- Ga₇P₅As₂ (#160): DFT-r2SCAN formation enthalpy -0.5 eV/atom
- WNbS2Se2 (P-6m2): BEEF-vdW formation enthalpy -0.8 eV/atom
- TiVCo2Sb2 (P-4m2): BLYP formation enthalpy -0.4 eV/atom
- Mg₂Zn₃Se₃S₂ (#8): DFT (LDA) (remark: doubtful: it includes the strain energy of another functional's geometry) formation enthalpy -1.0 eV/atom
- Ga₃AlBi₃As (#6): MACE-MPA-0 (machine-learned potential) formation enthalpy 0.0 eV/atom
- Cs5CuSb2 (R-3m): PET-OMat-S (machine-learned potential) formation enthalpy -0.3 eV/atom
- Sr₄Ir₄AlSnSi₂ (#107): DFT-r2SCAN formation enthalpy -0.7 eV/atom
- Ta₆ZnGa₂Al₃ (#5): SevenNet-0 (machine-learned potential) formation enthalpy -0.2 eV/atom
- CaZn₂Se₃ (#156): DFT-PBEsol formation enthalpy -0.9 eV/atom
- La3YLu2Se3S3 (Cm): r²SCAN+SOC formation enthalpy -2.2 eV/atom
- SrCa3Cu (Pm-3m): PET-OMAD-S (machine-learned potential) formation enthalpy 0.0 eV/atom
- Heusler MnCo₂Sb: PET-OMat-S (machine-learned potential) formation enthalpy -0.1 eV/atom
- In₂S₂BrI (#8): r²SCAN+D3(BJ) formation enthalpy -0.9 eV/atom
- MoIr (#123): DFT-HSE06 formation enthalpy -0.3 eV/atom
- TaV2C (Cmcm): DFT-r2SCAN formation enthalpy -0.5 eV/atom
- InGa₅Sb₆ (#156): BLYP+D3 (remark: doubtful: it includes the strain energy of another functional's geometry) formation enthalpy -0.2 eV/atom
- TaRuAgCu (#47): DFT-PBEsol formation enthalpy 0.1 eV/atom
- MgPrZn (#189): DFT-PBEsol formation enthalpy -0.1 eV/atom
- TiNbAlC (#164): mBEEF formation enthalpy -0.7 eV/atom
- La₂Rh₂Ag (#10): vdW-DF (remark: doubtful: it includes the strain energy of another functional's geometry) formation enthalpy -0.6 eV/atom
- Ag3PS4 (I-42m): DFT (LDA) (remark: doubtful: it includes the strain energy of another functional's geometry) formation enthalpy -0.2 eV/atom
- NbRh₄Al₅ (#123): MACE-MPA-0 (machine-learned potential) formation enthalpy -0.9 eV/atom
- Cd₈S₇O (#156): DFT-PBEsol formation enthalpy -0.7 eV/atom
- RbCo2P2 (I4/mmm): DFT-HSE06 formation enthalpy -0.4 eV/atom